First-principles data

Cu4Pd3Ni in #71 was studied in r2SCAN+SOC, where its magnetic anisotropy constant equals 0.0084 MJ/m³ and its magnetic anisotropy energy equals 0.0053 meV per magnetic atom. Within r2SCAN+SOC, YFe2B6 in Immm is found to have a magnetic anisotropy constant of 0.13 MJ/m³ and a magnetic anisotropy energy of 0.033 meV per magnetic atom. MnSe2Br in C2/m was studied in r2SCAN+SOC, where its magnetic anisotropy constant equals 0.26 MJ/m³, its magnetic anisotropy energy equals 0.15 meV per magnetic atom, its magnetic anisotropy field equals 1.8 T, its magnetic hardness parameter equals 1.53 and its bound on the energy product equals 28 kJ/m³. C8H22MnSi2 in #2 was studied in r2SCAN+SOC, where its magnetic anisotropy constant equals 0.014 MJ/m³ and its magnetic anisotropy energy equals 0.025 meV per magnetic atom. MgVIr2 in P4/mmm was studied in r2SCAN+SOC, where its magnetic anisotropy constant equals 1.04 MJ/m³ and its magnetic anisotropy energy equals 0.37 meV per magnetic atom. Within r2SCAN+SOC, CrBaS3 in #194 is found to have a magnetic anisotropy constant of 0.15 MJ/m³ and a magnetic anisotropy energy of 0.10 meV per magnetic atom. Within r2SCAN+SOC, FeTa2B2 in #71 is found to have a magnetic anisotropy constant of 0.93 MJ/m³, a magnetic anisotropy energy of 0.32 meV per magnetic atom, a magnetic anisotropy field of 5.5 T, a magnetic hardness parameter of 2.53 and a bound on the energy product of 36 kJ/m³. VNbAg2S4 in #187 was studied in r2SCAN+SOC, where its magnetic anisotropy constant equals 0.014 MJ/m³ and its magnetic anisotropy energy equals 0.013 meV per magnetic atom.